## BiNi4P3Te4 [P3m1]
revTPSS results
remark: doubtful: it includes the strain energy of another functional's geometry
mixing energy relative to NiPTe and NiBiTe in the P3m1 structure: 10.16 meV/atom